* argutite (GeO<sub>2</sub>), interstitial calcium (Ca<sub>i</sub>) diffusion, path: the lowest for long-range travel along one line, charge +2: DFT-HSE06 (remark: a rival form or path lies close; not checked against measurements) migration volume (positive if pressure raises the barrier) 2.8 Å^3, slope of migration energy vs. tensile biaxial strain in the (001) plane -307 meV/%, (∂E<sub>m</sub>/∂ε)_min over orientations, uniaxial stress along [100], tension positive -136 meV/%, max. dE_m/dε over orientations (uniaxial stress ∥ [100], tensile ε > 0) -33 meV/%
* V_C near the interface of SiO<sub>2</sub> on polar 4H-SiC surfaces (interface model 3), 6.4 Å into the 4H-SiC from interface 1, the Si face, (0001), of 4H-SiC against SiO2, at a site bonded to 4 Si: DFT-HSE06 (remark: one site in one model; this method missed its lab check; includes rebonding) vertical -1 → -2 trap level referenced to the VBM of 4H-SiC 3.57 eV, reorganization energy in the final charge state, q = -1 → -2 0.73 eV, vertical -2 → -1 trap level referenced to the VBM of 4H-SiC 2.18 eV, reorganization energy in the final charge state, q = -2 → -1 0.65 eV, configuration-coordinate difference ΔQ between the -1 and -2 charge states 3.3 amu^½ Å
* H_i point defect near the interface of a-ZrO<sub>2</sub> on a-Al<sub>2</sub>O<sub>3</sub>, 1.6 Å into the amorphous ZrO2 from interface 2, bonded to 1 O at charge +1, bonded to 2 Zr at charge -1: DFT-r2SCAN (remark: one site in one model; its depth differs with its charge; the same calculation in HSE06 missed its lab check) E(+1/-1) − E<sub>V</sub>, with E<sub>V</sub> of amorphous ZrO<sub>2</sub> 2.75 eV
* amorphous Ga-Zn oxide (Ga:Zn = 1:5), Zn atom (bonded to 4 O at 1.92 to 2.07 Å) (the lower in coupling of 2 such), defect-free, quenched sample 5: r²SCAN with semicore states (remark: such values missed their lab check; a learned potential made the glass) ⁶⁷Zn NQCC (C_Q) 18.1 MHz